Cr₂MnO₆ (P4₂/mnm) was studied in r2SCAN+U, where its magnetic moment equals 0.8 μ_B/atom.